formula, symmetry, case, method, remark, result
"In-Ga-Zn oxide (amorphous, 4:1:1 metal atomic ratio)", -, "In atom (bonded to 6 O; 2.11 Å from the defect) at an O vacancy (charge +2; the missing O was bonded to 3 In and 1 Ga; nearest metals Ga at 1.6 Å, In at 2.1 Å, In at 2.5 Å, In at 2.8 Å and In at 3.3 Å)", r2SCAN, "not checked against measurements; a learned potential made the glass; without the cell's charged background, about 0.2 eV higher per unit of positive charge; with the core hole its sign may differ", initial-state In 1s core-level shift (CLS) from the mean In binding energy in the defect-free film 0.40 eV; initial-state In 1s core-level binding energy shift relative to the same atom in the defect-free structure -0.18 eV
CoSi2, Fm-3m, "randomly placed Si vacancies, 2.9 per 100 lattice sites, or 4% of the Si sites, atoms at rest, averaged over directions", PBEsol + Kubo-Greenwood, not checked against measurements, residual resistivity ρ_0 55.8 μΩ cm; specific residual resistivity of the defects ρ_0/c 19 μΩ cm per % of sites
bond scission of adsorbed SiF3 that gives SiF2* and F* on ruthenium (0001), -, -, harmonic transition-state theory on optB88-vdW//rev-vdW-DF2, the same calculation in rev-vdW-DF2 missed its lab check on barriers, "log10 of the forward rate coefficient in s⁻¹ at 200 °C 1.3; log10 of the forward rate coefficient in s⁻¹ at 300 °C 3.4; log10 of the forward rate coefficient in s⁻¹ at 400 °C 4.8; log10 k_b (s⁻¹ per site, unit coverages) at 300 °C 9.3"
"AlN(0001), with NH2 on three in four of the top Al atoms and NH3 on the rest", -, "reaction N-H* + HfI4 → N-HfI3* + HI, 1.00 nm² cell", optB88-vdW//r2SCAN+rVV10, not checked against measurements; the adsorbed by-product has given its proton to another atom; the polar slab has an unscreened field, ΔE_rxn (separated reactants → adsorbed products) -1.41 eV; E_des of the gaseous product 0.42 eV
diamond cubic Si, Fd-3m, "Al on Si's site, with the pure elements as reservoirs", r2SCAN with HSE06 band edges, not checked against measurements, formation energy ΔE_f with the Fermi level at the center of the bandgap 0.86 eV; stable charge state q at midgap E_F -1 e
hexagonal Co, P6_3/mmc, "cleavage along a (0001) plane decorated with H interstitials, 19.12 H per nm² or 1 per primitive cell of the plane, neutral cell, cut between atomic planes 1.98 Å apart", PBEsol, not checked against measurements, ideal work of separation to form two relaxed surfaces 3.39 J m-2
rock-salt HfN, -, r2SCAN structure, r2SCAN with spin–orbit coupling + Boltzmann transport with a constant mean free path, the same calculation in r2SCAN missed its lab check, initial slope dρ_H/dB of the ordinary Hall resistivity at 295 K (negative if electron-like) -1.12 ×10⁻¹⁰ m³/C
gas-phase dissociative ionization e⁻ + RhCp(CNMe) → RhCp⁺ + CNMe + 2 e⁻, -, CNMe: methyl isocyanide, B2GP-PLYP-D3(BJ)//ωB97X-D3(BJ), not checked against measurements; a ground state's spin is unsure, 0 K thermochemical threshold energy 8.45 eV
2-atom tungsten cluster on an unsupported MoS2 monolayer with one out of 16 upper-layer S atoms missing, -, "lowest form found, unreacted with the surface", rev-vdW-DF2, the same calculation in r2SCAN+rVV10 missed its lab check; rests on an intact structure that is metastable against reacting with the surface; the flat form isn't level, "E_form per atom (vs. bulk metal) 3.26 eV; cohesive energy per atom of the adsorbed cluster, including its bonding to the surface, vs. free atoms (positive = bound) 5.47 eV"
monoclinic GaInO4Zn, P2/m, "Zn_Ga-Sn_In, Ga and Zn ordered in rows, charge +1, spin 1/2, on the In site with 6 O at a mean 2.19 Å, about Cs symmetry, nucleus: O with 1 Ga at 1.94 Å and 2 Zn at 2.06 to 2.07 Å, with the most spin", r2SCAN on HSE06 geometries, -, eQV_zz/h at the ¹⁷O nucleus -8.02 MHz; spin density integrated over the atom's Voronoi cell 0.588 electrons
bond scission of adsorbed CH3CH2NHCH3 that gives CH3CHNHCH3* and H* on rhodium (111), -, -, RPBE//rev-vdW-DF2, -, activation energy from the adsorbed reactant 0.76 eV; apparent activation energy relative to the gas-phase reactant 0.50 eV
"ytterbium-doped HfO2, monoclinic P21/c polymorph, 6.25% cation-site substitution, 1.56% of O sites vacant as compensation", -, "stress-free, one quasi-random Hf30Yb2O63 cell", PBEsol, not checked against measurements, ⟨ε_∞⟩ 4.88